formula	space group	functional	remark	magnetization M [Bohr magnetons per atom]
Na2La2PtO6	C2	DFT (r2SCAN)	-	0.00
orthorhombic SrPd₄Si	Pnma	DFT (r2SCAN)	-	0.00
trigonal SrCa₂MgSi₂O₈	P3̄	DFT (r2SCAN)	-	0.00
monoclinic zirconium triselenide	P2₁/m	rev-vdW-DF2	-	0.00
InVF4	C2/c	r2SCAN+U	-	0.00
cubic MgPt₇	Fm3̄m	DFT (r2SCAN)	-	0.00
G-phase Ta₆Fe₁₆Si₇	Fm3̄m	DFT (r2SCAN)	-	0.00
hexagonal KNiH₃	P6₃/mmc	DFT (r2SCAN)	-	0.00
tetragonal MgMnTe₂	P4̄m2	DFT (r2SCAN)	-	0.00
Ni2V4O9	Cc	r2SCAN+U	the magnetic order is undecided	0.13
NaGaS2	I-42d	DFT (r2SCAN)	-	0.00
paralammerite (cupric arsenate)	-	r2SCAN+U	-	0.00
orthorhombic Pd₃B	Pnma	DFT (r2SCAN)	-	0.00
monoclinic ordered SnSe₀.₅S₀.₅	P2₁/m	r2SCAN+rVV10	-	0.00
orthorhombic CaAuTl	Pnma	DFT (r2SCAN)	-	0.00
monoclinic KNa₃WO₅	C2/m	r2SCANh	-	0.00
monoclinic Li₈La₄TiNb₇O₂₈	Cm	DFT (r2SCAN)	-	0.00
triclinic rubidium diselenite	P1	DFT (r2SCAN)	-	0.00
orthorhombic Y₂TeSe₂	Immm	r2SCAN+rVV10	-	0.00
orthorhombic Ti₃GaO	Cmcm	DFT (r2SCAN)	-	0.00
monoclinic C₂H₄O₂SeS	Pc	r2SCAN+D4	-	0.00
CoThI	P-3m1	r2SCAN+rVV10	-	0.00
tetragonal LaMg₂H₇	P4₁2₁2	DFT (r2SCAN)	-	0.00
hexagonal Ba₃ZrNb₂O₉	P6₃/mmc	DFT (r2SCAN)	-	0.00